Formula & Method & Remark & Energy difference ΔE with respect to the P$\bar{6}$2m phase [meV/atom] \\
\hline
cubic TiO & HSE06 hybrid DFT & doubtful: it includes the strain energy of another functional's geometry & 394.0 \\